First-principles data

| Formula | Symmetry | Method | Remark | Total magnetic moment per atom [μB per atom] |
|---|---|---|---|---|
| lead scandium hafnium nitride Pb2ScHf6N6 | R-3m | r²SCAN | - | 0.00 |
| BiCuSe2 | P3m1 | r2SCAN+rVV10 | - | 0.00 |
| magnesium beryllium selenide MgBe2Se3 | Imm2 | r2SCAN+rVV10 | - | 0.00 |
| calcium hafnium nitride CaHf4N6 | Cmcm | GGA-PBEsol | - | 0.00 |
| ScPt9In4 | P63/mmc | r²SCAN | - | 0.00 |
| scandium titanium carbide Sc2Ti6C7 | C2/m | revTPSS | - | 0.00 |
| Pb2Ti3O8 | C2/m | r2SCAN+rVV10 | - | 0.00 |
| LiNb6O12 | P1 | r²SCAN | the magnetic order is undecided | 0.01 |